At the r²SCAN level, a neutral Y-on-Sc antisite in Y3Sc2 (space group R-3m) (35-atom cell) shows a mean density of states in a window of roughly ±0.4 eV centred on EF of 1.611 states/eV per atom.
According to HSE06, Zn on the Ge site in TaGe2 (space group P3212) (1 in 18) (remark: doubtful: the average over energy may be far from the value at the Fermi level itself, and can even change the other way) has a mean density of states in a window of roughly ±0.4 eV centred on EF of 0.245 states/eV per atom.
At the r²SCAN+SOC level, a neutral La vacancy (site 2 of 2) in La6CuSe5 (space group C2/m) (36-atom cell) shows a mean density of states in a window of roughly ±0.4 eV centred on EF of 0.621 states/eV per atom.
At the r²SCAN level, Sc on the Ti site in Ti3Ir2In3 (space group P-62m) (1 in 9) shows a mean density of states in a window of roughly ±0.4 eV centred on EF of 0.419 states/eV per atom.
According to HSE06, a neutral Y antisite on the Mg site in MgY2Pd3Al4 (space group P-4m2) (40-atom cell) has a mean density of states in a window of roughly ±0.4 eV centred on EF of 0.477 states/eV per atom.
According to HSE12s, Ru4BeSn7 (space group Imma) (far pair) has a mean density of states in a window of roughly ±0.4 eV centred on EF of 0.467 states/eV per atom.
At the PBEsol level, the neutral H interstitial in YPt9Ga2 (space group P4/mmm) (24-atom cell) shows a mean density of states in a window of roughly ±0.4 eV centred on EF of 0.503 states/eV per atom.
According to LDA, ZrCuGeAs (space group P4/nmm) has a mean density of states in a window of roughly ±0.4 eV centred on EF of 0.208 states/eV per atom.
According to PBEsol, F substituting for O in RuO2 (space group P42/mnm) (1 in 16) has a mean density of states in a window of roughly ±0.4 eV centred on EF of 0.658 states/eV per atom.
At the r²SCAN+SOC level, MoCoNi2Si5 (space group I-4m2) shows a mean density of states in a window of roughly ±0.4 eV centred on EF of 0.402 states/eV per atom.
According to r²SCAN, Zn on the Ni site in Ni3N (space group P6322) (1 in 18) has a mean density of states in a window of roughly ±0.4 eV centred on EF of 0.532 states/eV per atom.
According to HSEsol, a neutral Al antisite on the Pd site (next to 1 Al, 6 Pd and 7 Sc) in Sc2Pd3Al (space group P-3m1) (48-atom cell) has a mean density of states in a window of roughly ±0.4 eV centred on EF of 0.417 states/eV per atom.
According to PBEsol, PdCu3Au (space group Cm) has a mean density of states in a window of roughly ±0.4 eV centred on EF of 0.337 states/eV per atom and an energy of mixing ΔE_mix (reference states: PdCu4 and PdAu4, both in space group I4/m) of -12.26 meV atom⁻¹.
According to r²SCAN, a neutral Co monovacancy in Nb8RhCo2Sb4 (space group I-42m) (30-atom cell) has a mean density of states in a window of roughly ±0.4 eV centred on EF of 0.724 states/eV per atom.
At the r²SCAN level, V2Mn3Al (space group P4/mmm) (remark: doubtful) shows a mean density of states in a window of roughly ±0.4 eV centred on EF of 0.541 states/eV per atom, a spin polarization near the Fermi level of -57.17 % and a maximum local spin moment of 2.048 μB.
According to HSE06, Ca5Au2Sn (space group Fmmm) has a mean density of states in a window of roughly ±0.4 eV centred on EF of 0.472 states/eV per atom.